Calculated properties

PET-MAD-S 1.6+D3(BJ) (machine-learned potential) predicts that NaLi₃H₄ in Pm3̄m, cubic has a highest Γ-point phonon frequency of the simulation cell of 1179 cm-1 and a ΔE_mix vs. Fm3̄m NaH and Fm3̄m LiH of 59.84 meV atom⁻¹.

PBEsol gives B2 cesium bromide a highest Γ-point phonon frequency of the simulation cell of 80.41 cm-1.

PET-OMat-S (machine-learned potential) predicts that Sn₂Si₅C₅ in Cm, monoclinic has a highest Γ-point phonon frequency of the simulation cell of 1020 cm-1.

EAM (force field) predicts that AgW₃ in Fm3̄m, cubic has a highest Γ-point phonon frequency of the simulation cell of 193.9 cm-1.

PET-OMAD-S (machine-learned potential) predicts that K₁₀Au₂AsP₃ in P3m1, trigonal has a highest Γ-point phonon frequency of the simulation cell of 326.1 cm-1 and a ΔE_mix vs. P63/mmc K₅AuAs₂ and P63/mmc K₅AuP₂ of 0.089 meV atom⁻¹.

PBE+D3(BJ) predicts that ZnCd3Se4 in P-43m has a highest Γ-point phonon frequency of the simulation cell of 218.0 cm-1 and a ΔE_mix vs. F4̄3m CdSe and F4̄3m ZnSe of 3.912 meV atom⁻¹.

PBEsol gives Ga₂PAs in Cm, monoclinic a highest Γ-point phonon frequency of the simulation cell of 359.2 cm-1.

PBE gives rock salt indium(III) nitride in Fm3̄m, cubic a highest Γ-point phonon frequency of the simulation cell of 457.3 cm-1.

SevenNet-l3i5 (machine-learned potential) predicts that LaScTa₂O₈ in C222, orthorhombic has a highest Γ-point phonon frequency of the simulation cell of 886.8 cm-1.

SevenNet-l3i5 (machine-learned potential) predicts that Au₃Mg₂Zn in P3̄m1, trigonal has a highest Γ-point phonon frequency of the simulation cell of 243.7 cm-1 and a ΔE_mix vs. Pm3̄m AuZn and Pm3̄m AuMg of -9.471 meV atom⁻¹.

r2SCAN predicts that thorium oxysulfide (ThOS) in P4/nmm, tetragonal has a highest Γ-point phonon frequency of the simulation cell of 515.6 cm-1.

r2SCAN gives Ba₄Se₃S₅ in P1, triclinic a highest Γ-point phonon frequency of the simulation cell of 464.0 cm-1 and a ΔE_mix vs. C2/c BaSe₂ and C2/c BaS₂ of 14.50 meV atom⁻¹.

PET-MAD-S 1.6 (machine-learned potential) predicts that cubic strontium stannate in Pm3̄m, cubic has a highest Γ-point phonon frequency of the simulation cell of 819.1 cm-1.

MACE-MPA-0 (machine-learned potential) predicts that MgCd₃O₄ in P4̄3m, cubic has a highest Γ-point phonon frequency of the simulation cell of 477.9 cm-1 and a ΔE_mix vs. F4̄3m CdO and F4̄3m MgO of -0.595 meV atom⁻¹.

PBEsol predicts that ZrSi₂N₄ in Fd3̄m, cubic has a highest Γ-point phonon frequency of the simulation cell of 941.8 cm-1.

r2SCAN predicts that Cu3TaSe3S in R3m has a highest Γ-point phonon frequency of the simulation cell of 404.4 cm-1 and a ΔE_mix vs. P4̄3m Cu₃TaSe₄ and P4̄3m Cu₃TaS₄ of -2.372 meV atom⁻¹.

MACE-MPA-0 (machine-learned potential) gives TaSn₂GeO₈ in I4̄2m, tetragonal a highest Γ-point phonon frequency of the simulation cell of 660.2 cm-1.

r2SCAN gives TiLi in Pm3̄m, cubic (remark: doubtful) a highest Γ-point phonon frequency of the simulation cell of 427.1 cm-1.

PBE predicts that Al₅GaAs₆ in P31m, trigonal has a highest Γ-point phonon frequency of the simulation cell of 345.8 cm-1 and a ΔE_mix vs. P63mc GaAs and P63mc AlAs of 1.708 meV atom⁻¹.

r2SCAN gives Si₂SnGe in P31m, trigonal a highest Γ-point phonon frequency of the simulation cell of 453.9 cm-1 and a ΔE_mix vs. P6̄m2 SiGe and P6̄m2 SiSn of 13.81 meV atom⁻¹.

PET-MAD-S 1.6 (machine-learned potential) gives HfGeSi4N8 in I-4 a highest Γ-point phonon frequency of the simulation cell of 960.2 cm-1.

PBEsol predicts that HfTiO4 in I-4m2 has a highest Γ-point phonon frequency of the simulation cell of 856.0 cm-1.

PBEsol predicts that KLiTaNbO₆ in F4̄3m, cubic has a highest Γ-point phonon frequency of the simulation cell of 936.7 cm-1.

PET-MAD-S 1.6 (machine-learned potential) gives Zn₂SeS in P4̄m2, tetragonal a highest Γ-point phonon frequency of the simulation cell of 295.5 cm-1 and a ΔE_mix vs. F4̄3m ZnS and F4̄3m ZnSe of 10.94 meV atom⁻¹.